First-principles data

TiTa2W3 (P2/m)
functional: GGA-PBE
formation energy: -0.04 eV per atom

Heusler VMn2Al (Fm-3m), In at the Al position, on 1 of 8 sublattice sites
functional: SCAN
remark: doubtful
density of states within about 0.4 eV of the Fermi level: 0.439 states/eV per atom
spin polarisation near the Fermi level: 7.73 %
net spin moment of the cell: 35.64 μB
largest spin moment on one atom: 3.385 μB